* monoclinic ZrO2 in P21/c, Cl on O's site next to Ta on Zr's site, charge 0, spin 1, on the O site with 3 Zr at a mean 2.09 Å, about C1 symmetry, nucleus: Zr with 6 O at 2.03 to 2.26 Å and 1 Cl at 2.61 Å, 3.63 Å from the atom with the most spin: hybrid DFT (HSE06) (remark: not checked against measurements; the sign means little, as η is near 1) e²qQ/h (⁹¹Zr) -36.3 MHz, η_EFG 0.94
* the reaction Cu(P(CH3)3)(Cp)* → Cu(Cp)* + P(CH3)3* on Al/Cu-terminated θ-CuAl2(101): rev-vdW-DF2 (remark: this method missed its lab check; a bond is so stretched that an adsorbate may be little more than its pieces) activation barrier relative to the adsorbed reactant 0.57 eV
* GaN in P6₃mc, No. 186, sodium on the gallium site at the undissociated basal-plane screw dislocation, Burgers vector 1/3⟨11-20⟩, line along ⟨11-20⟩, core structure: shuffle set, in the middle of a six-membered ring, one defect per 12.7 Å of line: HSE06 on r2SCAN geometries (remark: the same calculation in r2SCAN missed its lab check in Si) defect–dislocation binding energy for q = -2, positive for attraction 1.57 eV, defect–dislocation binding energy for q = 0, positive for attraction 2.17 eV, defect–dislocation binding energy for q = -1, positive for attraction 2.00 eV
* monoclinic HfO2 in P21/c, S on O's site next to interstitial Cu, charge +1, on the O site with 3 Hf at 2.04 to 2.14 Å, atom: Cu with 4 O at 1.99 to 2.56 Å, 1 S at 2.20 Å and 3 Hf at 2.60 to 2.78 Å, part of the defect: r2SCAN ΔSCF (remark: such values missed their lab check, which had only other elements) Cu 2p core-level binding energy shift relative to substitutional Cu on the Hf site in charge state -3 3.33 eV, initial-state Cu 2p binding-energy shift with respect to the Cu_Hf defect with charge -3 3.75 eV, Cu 2p XPS shift due to final-state effects (referenced to copper substituting for hafnium in the -3 charge state) -0.42 eV
* a-InGaZnO (In:Ga:Zn = 1:2:1), In atom (with a share of the trapped electrons; neighbours O at 2.20, 2.31, 2.38 and 2.39 Å; nearest metal Zn at 2.74 Å; 3.99 Å from the defect) at interstitial H (charge -1; as a hydroxyl; nearest metals Zn at 2.5 Å, Ga at 2.5 Å, Ga at 2.6 Å, Zn at 2.9 Å and Ga at 3.1 Å): DFT (r2SCAN) (remark: a learned potential made the glass; it may ionize in a larger cell; metals trap two of the electrons, and in HSE06 such forms are almost never as stable as charge +1; includes a lasting rearrangement of the glass) change in atomic-sphere s occupancy Δn_s (same atom, with the defect minus without) 0.22
* complex of one oxygen vacancy and 2 hydrogen atoms near the m-HfO₂(001)/a-SiO₂ interface, 0.7 Å into the monoclinic HfO2 from interface 1: TASK (remark: one site in one model; shallow levels aren't counted; the passivant doesn't stay bonded at the defect; a nearby site is lower; a lower state of another sort isn't counted; its depth differs with its charge) favoured charge state with the Fermi level at the valence band edge of monoclinic HfO₂ 4 e, stable charge state for a Fermi level at the conduction band bottom of monoclinic HfO₂ -2 e
* reaction of the F⁻ anion with Ge(OH)₃–OGe(OH)₃ (model compound for GeO₂) that cleaves the Ge–O linkage in water, no further explicit waters, etchant at 1 mol/L, associative path: B3LYP-D4/C-PCM (remark: this method missed its lab check; the vibrations don't confirm a saddle; with so few waters the barrier may be far off) rise in G at 25 °C evaluated between the same two points as the ωB97M-V barrier 50.8 kJ/mol
* SiO₂ (amorphous, F coverage 4.1 nm⁻²), etch step (*O)SiF3 + ClF3(g) → *OClF2 + SiF4(g) (ClF3 breaking the last Si-O back bond; once the site has reacted with 2 HF), at the Si that starts bonded to F at 1.56, F at 1.57, F at 1.57 and O at 1.60 Å, whose 1.60 Å bond breaks, 1.45 nm² cell: r2SCAN+rVV10 (remark: one patch of a glass that a learned potential made; one site of one small amorphous model; the surface is metastable, as it has a lower form) Si-F distance at the transition state (a bond that the reaction forms) 1.67 Å, O-Cl distance at the transition state (a bond that the reaction forms) 2.06 Å, scissile F–Cl bond length in the transition structure 2.21 angstrom, scissile Si–O bond length in the transition structure 1.86 angstrom
* SiO₂ on the polar planes of GaN, Si atom (bonded to 3 O at 1.57 to 1.67 Å and 1 N at 1.80 Å; 2.1 Å from the defect's centre; 1.1 Å into the amorphous SiO2 from the interface at the N face (000-1) of GaN) at an O vacancy (charge +2; 1.3 Å into the amorphous SiO2 from the interface at the N face (000-1) of GaN) in a stack: r2SCAN ΔSCF on HSE06 geometries (remark: atoms' shifts narrowly missed their lab check; one small model of the interface; includes a wider rearrangement of the stack; the frozen core made Si's shifts 12% too large in test molecules) Si 2p chemical shift relative to the same atom in the absence of the defect 1.33 eV
* reaction CH3OH* → CH3* + OH* on Ir(111) precovered with 2.5 Me-amd per nm², 1.61 nm² cell, Me-amd: N,N'-dimethylacetamidinate: RPBE//rev-vdW-DF2 (remark: not checked against measurements) reaction energy for separately adsorbed reactants and products 0.38 eV
* isolated W adatom on Cu(111) with 25% Pt in the top layer: r2SCAN+rVV10 (remark: the adatom is metastable, as it's lower once it enters or rearranges the surface; the added element's arrangement is assumed) d_min(adatom–Pt) at the lowest-energy adsorption site 2.48 angstrom, adatom z coordinate at its ground-state site, with the clean surface's topmost atom at z = 0 1.92 angstrom, Bader charge at the most stable site 0.48 e, abs(m_s) of the adatom from Hirshfeld partitioning, lowest-energy adsorption site 3.29 μB
* β-N₄Si₃, substitutional C on the Si site, net spin 0 μB at charge -2 and 1 μB at charge -3: DFT (r2SCAN) (remark: one charge is never the lowest (negative U); such values missed their lab check) relaxation energy in charge state -2, from the equilibrium geometry of charge state -3 1.57 eV
* a-InGaZnO₄ (6.9 OH/nm²), band of the bend of OH bonded to Ga and In (the highest in wavenumber of 3 such; one mode per cell) at the reacting site before the step O-H* + O-SiH2(NEt2)* → (O)2SiH2* + HNEt2 (earlier: SiH2(NEt2)2 binds at O-H and loses NEt2 as HNEt2), 1.2 nm² cell: DFT (PBEsol) (remark: not checked against measurements; one small patch, and a learned potential made the glass; rough, from few k-points) absolute IR intensity A per cell (E ∥ surface, both directions summed) 36 km/mol
* HfN in Fm3̄m, No. 225, I hopping between interstitial positions, at rest I takes a site of N and pushes that atom out, under 1 bar of I2, as if the solution stayed dilute and no compound formed: RPBE + harmonic transition-state theory on rescaled r2SCAN geometries and vibrations (remark: not checked against measurements; the lowest interstitial has a host atom off its site, which may take a high barrier to reach; the small cell strains the interstitial, raising its energy; the small cell strains the saddle, raising its energy; a lower path may have been missed; reaching this path from the most stable site may cost more) base-10 logarithm of the permeability in atoms per meter per second at 100 °C -210.6, base-10 logarithm of the permeability in atoms per meter per second at 400 °C -108.9, base-10 logarithm of the permeability in atoms per meter per second at 800 °C -61.6
* NbCl₅ + Si₂Cl₆ → Nb(SiCl₃)Cl₄ + SiCl₄ (silylation, gas phase): ωB97X-D3(BJ) activation entropy at 298 K and 1 bar relative to the separated reactants on the singlet surface -196.0 J/(mol K), ZPE(TS) − ΣZPE(isolated reactants) for the singlet path 2.3 kJ/mol
* *CHCCHCHCHO → *CHCCHCHCO + *H over Pt(111): optB88-vdW//rev-vdW-DF2 (remark: the same calculation in rev-vdW-DF2 missed its lab check) activation barrier relative to the adsorbed reactant 0.50 eV, apparent activation energy relative to the gas-phase reactant -2.54 eV